Formula, Space group, System, Method, Remark, Result
precursor complex for the gas-phase AlH(CH3)2 + GeH2 → Al(GeH3)(CH3)2 insertion, -, singlet state, ωB97M-V//ωB97X-D3(BJ), not checked against measurements, enthalpy at 298 K with respect to the infinitely separated reactants -115.7 kJ/mol
"ZnO (hexagonal, P63mc) with 6.25% Bi occupancy on the Zn site (2.6×10²¹ cm⁻³)", -, "neutral dopants in a periodic supercell, undoped r2SCAN lattice parameters, without SOC", HSE06 on r2SCAN geometries, not checked against measurements, calculated host bandgap before doping 2.514 eV
"one Si atom on isolated single-layer h-BN with a tetravacancy of one N and its three neighbours, functionalized with 6 H atoms, one on each rim atom", -, -, transition-state theory on HSE06-D3(BJ) on r2SCAN+rVV10 geometries, "not checked against measurements; the atom probably desorbs more easily than it passes; assumes that the spin changes freely; rough, by a factor of ten or more; no tunnelling", log_10[k(25 °C)/s⁻¹] for crossing the sheet-penetration barrier from the site where it lands -9.1; log_10[k(400 °C)/s⁻¹] for crossing the sheet-penetration barrier from the site where it lands 2.6
monoclinic ZrO2, P21/c, "Sc on Zr's site next to Y on Zr's site, charge -1, spin 1/2, about C1 symmetry, nucleus: O with 2 Zr at 2.00 to 2.12 Å and 1 Y at 2.17 Å, 2.9 Å from the atom with the most spin", r2SCAN on HSE06 geometries, this charge is never the stable one; in a test radical the isotropic part was over 25% off the all-electron value, isotropic ¹⁷O hyperfine constant A_iso -7.49 MHz; anisotropic part b of the ¹⁷O hyperfine interaction (A∥ = a_iso + 2b) -6.37 MHz
reaction Si2Cl6* → 2 SiCl3* on Si-terminated IrSi(011) (axes b < a < c) precovered with 19.1 Ir per nm², -, supercell area of 1.57 nm², optB88-vdW//rev-vdW-DF2, the same calculation in rev-vdW-DF2 missed its lab check on clean surfaces' barriers; the surface itself rearranges; DFT didn't follow the whole path; the saddle is mainly another motion than the bond's breaking, barrier height from the adsorbed reactant to the transition state 0.63 eV
Zr at the coincidence interface of Mo(110) with two sheets of graphene, -, "one solute atom per 1.12 nm², matched at 16:22 surface cells, rotated by 6.2°, graphene strained by -0.1% and -2.6%", r2SCAN+rVV10, "the same calculation in r2SCAN missed its lab check; an idealized interface, with no sites tried inside the graphene", "Rice-Wang ΔW_sep per solute, solute retained on the cleaved Mo surface (< 0 embrittling) 0.67 eV; solute-induced change in work of separation, with the solute on the Mo side after fracture 0.10 J/m^2"
non-crystalline In–Ga–Zn oxide with [In]:[Ga]:[Zn] = 2:1:3, -, "Zn atom (bonded to 4 O; to 5 O without the defect; 3.76 Å from the defect) at interstitial H (charge -1; as H on metal; nearest metals Zn at 1.6 Å, Zn at 1.7 Å, Zn at 2.8 Å, Zn at 2.8 Å and Ga at 3.0 Å)", r²SCAN, "not checked against measurements; a learned potential made the glass; usually not the lowest form at this charge; without the cell's charged background, about 0.2 eV higher per unit of positive charge; with the core hole its sign may differ", initial-state Zn 1s core-level shift (CLS) from the mean Zn binding energy in the defect-free film 0.43 eV; initial-state zinc 1s core-electron binding energy minus that of the same atom without the defect -0.30 eV
aqueous [Mn(H2PO4)2(H2O)4] complex, -, "octahedral, sextet, ligand bound by 2 phosphoryl O, protonated at phosphoryl O ×4; ligand, in any protonation state: phosphate", B3LYP-D4/C-PCM with no outer waters, -, shortest Mn–O bond length to the ligand's phosphoryl O atoms 2.157 Å; longest Mn–O(phosphoryl) bond length 2.202 Å; shortest Mn–O(water) distance 2.220 Å; longest Mn–O(H2O) bond 2.272 Å